r2SCAN meta-GGA run on ZnAl2SiN4 in Pc, No. 7 finished: density = 4.08 g/cm³, energy above competing phases = 19 meV/atom, cohesive energy = 5.35 eV/atom
r²SCAN, against HSE06's band edges run on Zr3SiO8 in I-42m, interstitial Li finished: defect's donor level, below the conduction-band bottom = 0.75 eV, defect's deepest level, from the nearer band edge = 0.75 eV